cesium aluminum oxide (CsAlO2) (space group Cmce), temperature: 1600; PET-MAD, by classical dynamics at 300 K; linear thermal expansion at 300 K in dynamics under a universal potential: 18.5 10⁻⁶/K